First-principles data

WC predicts that rhombohedral Ta<sub>3</sub>MoO<sub>6</sub> (space group R3) has a mean density of states in a window of roughly ±0.4 eV centred on E<sub>F</sub> of 0.543 states/eV per atom.
DFT (PBEsol) gives a thin (11-20)-oriented layer of AlCu (about 8 Å thick, with indium in place of the outermost aluminum) a nearest-neighbor distance averaged over all atoms of 2.506 Å, a distance between the outermost atomic planes of 7.812 Å and a substituent–host nearest-neighbor distance in the film of 2.646 Å.